| crystal | space group | case | theory | formation energy [eV] |
|---|---|---|---|---|
| Ti2W2C3 | R3m | neutral C vacancy (next to 6 Ti), 28-atom cell, from the pure elements | r2SCAN+D3(BJ)-ATM+SOC | 1.84 |